Calculated properties

crystal  space group  theory  result
SrNdSbS4  Pnma  r²SCAN+rVV10  E_form -1.71 eV atom⁻¹
AgZn2GaTe4  I-42m  DFT (r2SCAN)  net spin moment 0.00 Bohr magnetons per atom